First-principles data

Within r²SCAN, rhombohedral BiMg<sub>2</sub>InO<sub>6</sub> (space group R3, #146) is found to have a largest squared electromechanical coupling factor for thickness-shear vibration of 0.6 %, a maximum e<sub>31</sub>,f of 0.42 C/m² and a (e<sub>31</sub>,f²/ε)_max of 1.6 GPa.
Within r²SCAN, WZ aluminum arsenide is found to have a largest squared electromechanical coupling factor for thickness-shear vibration of 0.0 %, a maximum e<sub>31</sub>,f of 0.01 C/m² and a (e<sub>31</sub>,f²/ε)_max of 0 GPa.
defect chalcopyrite ZnGa2Se4 (space group I-4) was studied in r²SCAN, where its largest squared electromechanical coupling factor for thickness-shear vibration equals 0.1 %, its maximum e<sub>31</sub>,f equals 0.08 C/m² and its (e<sub>31</sub>,f²/ε)_max equals 0.1 GPa.
Ag6TaVS8 (space group P-4m2) was studied in r2SCAN+rVV10 and r2SCAN, where its largest squared electromechanical coupling factor for thickness-shear vibration equals 0.7 %, its maximum e<sub>31</sub>,f equals 0.08 C/m² and its (e<sub>31</sub>,f²/ε)_max equals 0.12 GPa.
rhombohedral ZrP<sub>2</sub>Se<sub>6</sub> (space group R3, #146) was studied in r2SCAN+rVV10 and r2SCAN, where its largest squared electromechanical coupling factor for thickness-shear vibration equals 0.4 %, its maximum e<sub>31</sub>,f equals 0.11 C/m² and its (e<sub>31</sub>,f²/ε)_max equals 0.12 GPa.
tetragonal Zn<sub>2</sub>SiS<sub>4</sub> (space group I-42m, #121) was studied in r²SCAN, where its largest squared electromechanical coupling factor for thickness-shear vibration equals 0.7 %, its maximum e<sub>31</sub>,f equals 0.17 C/m² and its (e<sub>31</sub>,f²/ε)_max equals 0.42 GPa.
monoclinic La<sub>11</sub>Y<sub>5</sub>O<sub>24</sub> (space group C2, #5) was studied in r²SCAN, where its largest squared electromechanical coupling factor for thickness-shear vibration equals 0.1 %, its maximum e<sub>31</sub>,f equals 0.05 C/m² and its (e<sub>31</sub>,f²/ε)_max equals 0.02 GPa.
Within r2SCAN+rVV10 and HSE06, monoclinic KGdGeS<sub>4</sub> (space group P2<sub>1</sub>, #4) is found to have a largest squared electromechanical coupling factor for thickness-shear vibration of 1.2 %, a maximum e<sub>31</sub>,f of 0.18 C/m² and a (e<sub>31</sub>,f²/ε)_max of 0.43 GPa.
Within r2SCAN+rVV10 and r2SCAN, triclinic MgGa<sub>2</sub>TeSe<sub>3</sub> (space group P1, #1) is found to have a largest squared electromechanical coupling factor for thickness-shear vibration of 1.3 %, a maximum e<sub>31</sub>,f of 0.20 C/m² and a (e<sub>31</sub>,f²/ε)_max of 0.46 GPa.
Within r²SCAN, tetragonal Ag<sub>2</sub>CdGeS<sub>4</sub> (space group I-42m, #121) is found to have a largest squared electromechanical coupling factor for thickness-shear vibration of 5.3 %, a maximum e<sub>31</sub>,f of 0.38 C/m² and a (e<sub>31</sub>,f²/ε)_max of 1.6 GPa.
tetragonal PtVO<sub>4</sub> (space group I4<sub>1</sub>md, #109) was studied in r2SCAN and HSE06, where its largest squared electromechanical coupling factor for thickness-shear vibration equals 0.4 %, its maximum e<sub>31</sub>,f equals 0.55 C/m² and its (e<sub>31</sub>,f²/ε)_max equals 2.0 GPa.
zinc-blende CdTe (space group F-43m) was studied in r2SCAN+rVV10 and r2SCAN, where its largest squared electromechanical coupling factor for thickness-shear vibration equals 0.4 %, its maximum e<sub>31</sub>,f equals 0.09 C/m² and its (e<sub>31</sub>,f²/ε)_max equals 0.1 GPa.